DFT results

| formula | space group | functional | magnetic moment [μB/atom] |
|---|---|---|---|
| BiIrSe | P213 | DFT-r2SCAN | 0.00 |